At the PBE0-D3(BJ)//ωB97X-D3(BJ) level, gaseous Ga(SiH3) (name: (silyl)gallium) (remark: not checked against measurements) shows a vertical ionization energy of 7.63 eV, an adiabatic ionization energy of 7.34 eV, a vertical electron affinity of 0.60 eV, an adiabatic electron affinity of 0.69 eV and an anion vertical detachment energy of 0.72 eV.
According to CCSD(T)//ωB97X-D3(BJ), gaseous PtBr2(CO) (name: dibromo(carbonyl)platinum) (remark: not checked against measurements) has a vertical ionization energy of 9.48 eV, an adiabatic ionization energy of 9.42 eV, a vertical electron affinity of 2.58 eV, an adiabatic electron affinity of 3.22 eV and an anion vertical detachment energy of 3.60 eV.
According to ωB97M-V//ωB97X-D3(BJ), gaseous NbBr2 (name: niobium dibromide) (remark: not checked against measurements) has a vertical ionization energy of 8.17 eV, an adiabatic ionization energy of 7.92 eV and a vertical electron affinity of 1.40 eV.
According to r2SCAN-D4//ωB97X-D3(BJ), gaseous PbBr3 (name: lead tribromide) (remark: not checked against measurements) has a vertical ionization energy of 9.34 eV, an adiabatic ionization energy (the cation is rearranged) of 8.63 eV, a vertical electron affinity of 3.87 eV, an adiabatic electron affinity of 4.43 eV and an anion vertical detachment energy of 4.54 eV.
According to ωB97M-V//ωB97X-D3(BJ), gaseous NbO (name: niobium monoxide) (remark: not checked against measurements) has a vertical ionization energy of 7.02 eV, a vertical electron affinity of 1.14 eV, an adiabatic electron affinity of 1.16 eV and an anion vertical detachment energy of 1.18 eV.
According to CCSD(T)//ωB97X-D3(BJ), gaseous In(AsH3) (name: (arsine)indium) (remark: not checked against measurements) has a vertical ionization energy of 5.30 eV, an adiabatic ionization energy of 5.21 eV, a vertical electron affinity of 0.34 eV, an adiabatic electron affinity of 0.44 eV and an anion vertical detachment energy of 0.45 eV.
At the r2SCAN-D4//ωB97X-D3(BJ) level, gaseous Ti(NMe2)3 (name: tris(dimethylamido)titanium) (remark: not checked against measurements) shows a vertical ionization energy of 5.59 eV and an adiabatic ionization energy of 5.40 eV.
According to r2SCAN-D4//ωB97X-D3(BJ), gaseous Ti(NEtMe)2 (name: bis(ethylmethylamido)titanium) (remark: not checked against measurements) has a vertical ionization energy of 5.75 eV, an adiabatic ionization energy (the cation is rearranged) of 5.26 eV, a vertical electron affinity of 0.13 eV, an adiabatic electron affinity of 0.17 eV and an anion vertical detachment energy of 0.23 eV.
According to CCSD(T)//ωB97X-D3(BJ), gaseous MoSCl4 (name: tetrachlorosulfidomolybdenum) (remark: not checked against measurements) has a vertical ionization energy of 10.56 eV, an adiabatic ionization energy (the cation is rearranged) of 9.28 eV, a vertical electron affinity of 3.81 eV, an adiabatic electron affinity of 4.10 eV and an anion vertical detachment energy of 4.15 eV.
At the CCSD(T)//ωB97X-D3(BJ) level, gaseous Al(NCO) (name: (isocyanato)aluminium) (remark: not checked against measurements) shows a vertical ionization energy of 9.35 eV and an adiabatic ionization energy of 9.14 eV.
According to B2GP-PLYP-D3(BJ)//ωB97X-D3(BJ), gaseous GaCl2(dmae) (name: dichloro(2-dimethylaminoethoxo)gallium) (remark: not checked against measurements) has a vertical ionization energy of 9.82 eV, an adiabatic ionization energy of 9.14 eV, an adiabatic electron affinity (the anion is rearranged) of 0.28 eV and an anion vertical detachment energy (the anion is rearranged) of 3.01 eV.
According to CCSD(T)//ωB97X-D3(BJ), gaseous Se(SiH3)2 (name: bis(silyl)selenium) (remark: not checked against measurements) has a vertical ionization energy of 9.23 eV and an adiabatic ionization energy of 8.85 eV.
According to ωB97M-V//ωB97X-D3(BJ), gaseous SiH(NsBu2) (name: (di-sec-butylamido)hydridosilicon) (remark: not checked against measurements) has a vertical ionization energy of 8.13 eV and an adiabatic ionization energy of 7.62 eV.
According to B2GP-PLYP-D3(BJ)//ωB97X-D3(BJ), gaseous Ni(CO)(N2) (name: carbonyl(dinitrogen)nickel) (remark: not checked against measurements; the double hybrid and the other functionals disagree) has a vertical ionization energy of 8.86 eV and an adiabatic ionization energy of 8.73 eV.
According to r2SCAN-D4//ωB97X-D3(BJ), gaseous SiH3(NHMe) (name: (methylamino)silane) (remark: not checked against measurements) has a vertical ionization energy of 8.83 eV and an adiabatic ionization energy of 8.39 eV.
At the r2SCAN-D4//ωB97X-D3(BJ) level, gaseous MoCp2H2 (name: bis(cyclopentadienyl)dihydridomolybdenum) (remark: not checked against measurements) shows a vertical ionization energy of 6.29 eV and an adiabatic ionization energy of 6.11 eV.
At the r2SCAN-D4//ωB97X-D3(BJ) level, gaseous AlH(OEt) (name: ethoxohydridoaluminium) (remark: not checked against measurements) shows a vertical ionization energy of 7.73 eV, an adiabatic ionization energy of 6.91 eV, a vertical electron affinity of 0.63 eV, an adiabatic electron affinity of 1.00 eV and an anion vertical detachment energy of 1.34 eV.
According to CCSD(T)//ωB97X-D3(BJ), gaseous ZrO(OH) (name: hydroxooxozirconium) (remark: not checked against measurements) has a vertical ionization energy of 6.72 eV, an adiabatic ionization energy of 6.69 eV, a vertical electron affinity of 1.36 eV, an adiabatic electron affinity of 1.45 eV and an anion vertical detachment energy of 1.46 eV.
At the B2GP-PLYP-D3(BJ)//ωB97X-D3(BJ) level, gaseous ZnCl(OiPr) (name: chloro(isopropoxo)zinc) (remark: not checked against measurements) shows a vertical ionization energy of 9.91 eV, an adiabatic electron affinity of 0.74 eV and an anion vertical detachment energy of 2.14 eV.
At the PBE0-D3(BJ)//ωB97X-D3(BJ) level, gaseous Si(nBu)Cl3 (name: butyltrichlorosilane) (remark: not checked against measurements) shows a vertical ionization energy of 10.42 eV, an adiabatic ionization energy of 9.68 eV and an anion vertical detachment energy of 2.54 eV.
According to CCSD(T)//ωB97X-D3(BJ), gaseous BOBr (name: bromooxoboron) (remark: not checked against measurements) has a vertical ionization energy of 12.24 eV, an adiabatic ionization energy of 12.17 eV, an adiabatic electron affinity of 0.41 eV and an anion vertical detachment energy of 2.06 eV.
At the r2SCAN-D4//ωB97X-D3(BJ) level, gaseous NMe (name: methylnitrogen) (remark: not checked against measurements) shows a vertical ionization energy of 11.05 eV and an adiabatic ionization energy (the cation is rearranged) of 7.64 eV.
According to ωB97M-V//ωB97X-D3(BJ), gaseous Hf(OMe) (name: methoxohafnium) (remark: not checked against measurements; spin-contaminated) has a vertical ionization energy of 6.27 eV.
According to ωB97M-V//ωB97X-D3(BJ), gaseous ZrCp(NMe2) (name: (cyclopentadienyl)(dimethylamido)zirconium) (remark: not checked against measurements) has a vertical ionization energy of 5.41 eV, an adiabatic ionization energy (the cation is rearranged) of 5.17 eV and a vertical electron affinity of 0.07 eV.
At the r2SCAN-D4//ωB97X-D3(BJ) level, gaseous Ru(iPrCp) (name: (isopropylcyclopentadienyl)ruthenium) shows a vertical ionization energy of 5.54 eV.
According to PBE0-D3(BJ)//ωB97X-D3(BJ), gaseous Ga(O2CH)2 (name: bis(formato)gallium) (remark: not checked against measurements) has a vertical ionization energy of 8.64 eV, an adiabatic ionization energy of 7.13 eV, a vertical electron affinity of 1.47 eV, an adiabatic electron affinity (the anion is rearranged) of 2.58 eV and an anion vertical detachment energy (the anion is rearranged) of 3.59 eV.
According to B2GP-PLYP-D3(BJ)//ωB97X-D3(BJ), gaseous Rh(NO) (name: nitrosylrhodium) (remark: not checked against measurements; the double hybrid and the other functionals disagree; spin-contaminated; an electronic state is unsure) has a vertical ionization energy of 9.27 eV.
At the r2SCAN-D4//ωB97X-D3(BJ) level, gaseous P(OH)2 (name: dihydroxophosphorus) (remark: not checked against measurements) shows a vertical ionization energy of 7.68 eV and an adiabatic ionization energy of 7.26 eV.
At the ωB97M-V//ωB97X-D3(BJ) level, gaseous CHF=CH (name: 2-fluorovinyl radical) (remark: not checked against measurements) shows a vertical ionization energy of 10.55 eV, an adiabatic ionization energy (the cation is rearranged) of 8.52 eV, a vertical electron affinity of 0.96 eV and an anion vertical detachment energy of 2.20 eV.
According to ωB97M-V//ωB97X-D3(BJ), gaseous B(OEt)2 (name: diethoxoboron) (remark: not checked against measurements) has a vertical ionization energy of 7.65 eV, an adiabatic ionization energy of 5.56 eV, a vertical electron affinity of 0.01 eV, an adiabatic electron affinity of 0.58 eV and an anion vertical detachment energy of 0.94 eV.
At the B2GP-PLYP-D3(BJ)//ωB97X-D3(BJ) level, gaseous Ru(CO)3(PH3) (name: tricarbonyl(phosphine)ruthenium) (remark: not checked against measurements) shows a vertical ionization energy of 8.12 eV, an adiabatic ionization energy of 7.29 eV, a vertical electron affinity of 0.85 eV, an adiabatic electron affinity of 1.51 eV and an anion vertical detachment energy of 2.60 eV.
According to CCSD(T)//ωB97X-D3(BJ), gaseous OsCl4 (name: osmium tetrachloride) (remark: not checked against measurements; a ground state's spin is unsure) has a vertical ionization energy of 9.82 eV, an adiabatic ionization energy of 9.05 eV, a vertical electron affinity of 3.66 eV and an adiabatic electron affinity of 4.14 eV.